AlB2-type chromium diboride | r2SCAN meta-GGA | ρ 5.21 g/cm3 | energy relative to the most stable decomposition products -12 meV atom⁻¹ | cohesive energy 5.64 eV atom⁻¹ | Fermi-level density of states 0.37 per eV per atom; vs lab value: density = 5.15 g/cm³
Nb15Al3Sn2 [R-3, rhombohedral] | r2SCAN meta-GGA | atomic volume 17.9 A^3/atom
HfFeCu2 [Fm-3m] | r2SCAN meta-GGA | largest local moment 2.91 Bohr magnetons | magnetisation μ0M 0.51 T | Fermi-level spin polarization magnitude 13 % | FM stabilisation energy against the most favourable competing order 35 meV per magnetic atom
iron orthotitanate [C2/m, monoclinic], transition: Curie | HSE06 fit to orders, Monte Carlo | Curie temperature from HSE06 energy mapping 47 K; vs lab value: Fe2TiO4 (inverse spinel, Fd-3m): Curie temperature = 142 K (weak ferromagnetism from canted sublattices, approximate)
(101)-oriented AsTeCl surface [Pnma, orthorhombic] | r²SCAN+rVV10 | IP 5.80 eV
KPtTl [F-43m, cubic] | HSE06 hybrid DFT | calculated band-gap energy 0.00 eV
NaFe4In2SbO12 [Pmma, orthorhombic] | r²SCANh | largest local moment 3.88 Bohr magnetons | magnetisation μ0M 0.00 T | FM stabilisation energy against the most favourable competing order -225 meV per magnetic atom
Cu2FeAlO4 [P-3m1] | r²SCAN+U | atomic volume 10.7 A^3/atom
CuAl2SiTe6 [P2_1, monoclinic] | r²SCAN+rVV10 | formation energy per atom -0.29 eV atom⁻¹
AgGa4P3Se2 [P1] | r²SCAN+rVV10 | ρ 4.88 g/cm3 | energy relative to the most stable decomposition products 28 meV atom⁻¹ | cohesive energy 3.62 eV atom⁻¹
Cs12GaGe4NbS18 [Cm] | HSE06 hybrid DFT | calculated band-gap energy 1.74 eV
HoCr2O5 [Cmcm] | r²SCAN+U | ρ 5.91 g/cm3 | energy relative to the most stable decomposition products 142 meV atom⁻¹ | Fermi-level density of states 0.35 per eV per atom
Ti2AuGa [I-4m2] | r2SCAN meta-GGA (remark: the magnetic order is undecided) | largest local moment 0.96 Bohr magnetons | magnetisation μ0M 0.37 T | Fermi-level spin polarization magnitude 36 % | FM stabilisation energy against the most favourable competing order 3 meV per magnetic atom
lanthanum yttrium oxide [R-3, rhombohedral] | r2SCAN meta-GGA | atomic volume 16.1 A^3/atom
(101)-oriented Fe2NiCu surface [P4/mmm, tetragonal] | r2SCAN meta-GGA | surface formation energy 2.37 J/m²
Mn2Ru3Sn [P-3m1] | r2SCAN meta-GGA | formation energy per atom -0.15 eV atom⁻¹
Sr6ZrTi3Tc2O18 [C2/m, monoclinic] | r²SCAN+U | formation energy per atom -3.17 eV atom⁻¹
Li2Cr2B4O9(OH)3 [P1, triclinic] | r²SCAN+U | B0 130 GPa
Mo8Te3 [C2/m], no spin | r²SCAN+rVV10 | atomic volume 20.4 A^3/atom
chromium nitride [F-43m, cubic] | r2SCAN meta-GGA | shear modulus 97 GPa | Young's modulus of elasticity 253 GPa; vs lab value: CrN (Fm-3m): Young's modulus = 400 GPa (298 K)
Ca7Pm5Tl2Sn2N4 [P2/m] | r²SCAN+rVV10 (remark: 4f moments left out) | net magnetization 0.00 μB/atom
B3O3N [P63/mmc] | the RPA on formation and cohesion (on r²SCAN's orbitals) | formation energy E_f at the RPA level -2.13 eV atom⁻¹ | RPA cohesive energy 6.26 eV atom⁻¹
CsVF5 [Pnma, orthorhombic] | r²SCAN+U | shear modulus 10 GPa | Young's modulus of elasticity 26 GPa
NiAl3O4(OH)4 [P2_1, monoclinic] | r²SCAN+U | shear modulus 101 GPa | Young's modulus of elasticity 247 GPa
(121)-oriented BaCdAs2 surface [Imm2, orthorhombic] | r2SCAN meta-GGA | surface formation energy 0.56 J/m²
CsMnIrH6 [P2_13, cubic] | r2SCAN meta-GGA | atomic volume 13.6 A^3/atom
Mn2GeWO6 [P-1, triclinic] | r²SCAN+U | ρ 6.87 g/cm3 | energy relative to the most stable decomposition products 89 meV atom⁻¹
Be2CON2 [P6_3/mmc, hexagonal] | r²SCAN+rVV10 | atomic volume 8.8 A^3/atom
MgCdGe2P4 [P222_1, orthorhombic] | HSE06 hybrid DFT | calculated band-gap energy 2.05 eV
ScPt2In [Fm-3m] | r2SCAN meta-GGA | ρ 13.01 g/cm3 | cohesive energy 5.46 eV atom⁻¹ | Fermi-level density of states 0.429 per eV per atom
(102)-oriented MnIrAl2 surface [P4/mmm, tetragonal] | r2SCAN meta-GGA | surface formation energy 1.67 J/m²
Ga2MoO6 [Pbcn, orthorhombic] | r2SCAN meta-GGA | atomic volume 10.5 A^3/atom